Simulation summary

crystal	symmetry	case	theory	remark	ΔE_f [eV]
Mo3NbSe8	P-6m2, hexagonal	neutral selenium-site vacancy (V_Se) (site 4 of 4), vs. pure elements, 36 atoms/cell	MACE-MPA-0 (machine-learned potential)	doubtful: it includes the strain energy of another functional's geometry	2.4
As3Sn3Y10	P-62m, hexagonal	neutral interstitial oxygen atom (O_i), vs. pure elements, 32 atoms/cell	GGA-PBEsol	-	-5.7
CuRhScSi2	I-4m2, tetragonal	neutral copper-on-rhodium antisite defect (Cu_Rh), vs. pure elements, 25 atoms/cell	vdW-DF-C09	doubtful: it includes the strain energy of another functional's geometry	1.0
S4Se2Sn3	-	neutral selenium-site vacancy (V_Se) in a sheet, vs. pure elements, 27 atoms/cell	DFT-LDA	doubtful: it includes the strain energy of another functional's geometry	1.4
AgScSe2	P-421m, tetragonal	neutral silver-site vacancy (V_Ag), vs. pure elements, 32 atoms/cell	r2SCAN meta-GGA	-	0.5
Ga9Sc2Ti	P4/mmm, tetragonal	neutral titanium-on-gallium antisite defect (Ti_Ga) (site 3 of 4), vs. pure elements, 24 atoms/cell	AM05	doubtful: it includes the strain energy of another functional's geometry	0.4
C5HfZr5	P-1, triclinic	neutral zirconium-site vacancy (V_Zr) (site 3 of 3), vs. pure elements, 33 atoms/cell	GGA-PBEsol	-	6.9
Nb5W	Cmmm, orthorhombic	neutral tungsten-on-niobium antisite defect (W_Nb) (next to 8 Nb), 24-site supercell, μ_Nb at the Nb-rich limit	r²SCAN+D3(BJ)-ATM	-	0.0
Cd5PbS2Se4	Cm, monoclinic	neutral lead self-interstitial (Pb_i), vs. pure elements, 36 atoms/cell	SG4	doubtful: it includes the strain energy of another functional's geometry	1.4
F2OSn2	C2/m, monoclinic	neutral oxygen-site vacancy (V_O), vs. pure elements, 30 atoms/cell	DFT-LDA	doubtful: it includes the strain energy of another functional's geometry	4.3
CdHg2SeTe2	Cm, monoclinic	neutral cadmium self-interstitial (Cd_i), vs. pure elements, 36 atoms/cell	r2SCAN meta-GGA	doubtful	1.3
SrCa3Zn2	P4mm	neutral Sr vacancy, 24-atom cell, from the pure elements	MACE-MPA-0 (machine-learned potential)	-	1.1
anticotunnite caesium sulfide	-	neutral cesium-site vacancy (V_Cs) (4-fold site), 48-site supercell, μ_Cs at the Cs-rich limit	r2SCAN meta-GGA	-	2.6
TaNi6Zn	P-6m2	neutral Ni vacancy (site 1 of 2), 24-atom cell, from the pure elements	vdW-DF-cx	doubtful: it includes the strain energy of another functional's geometry	1.7
AlAs2B2P	Imm2, orthorhombic	neutral boron-on-arsenic antisite defect (B_As), vs. pure elements, 30 atoms/cell	r²SCAN+rVV10	doubtful: it includes the strain energy of another functional's geometry	2.9
CoHfIn5	P4/mmm, tetragonal	neutral cobalt-on-indium antisite defect (Co_In) (12-fold site), vs. pure elements, 28 atoms/cell	HSE06 hybrid DFT	doubtful: it includes the strain energy of another functional's geometry	-1.2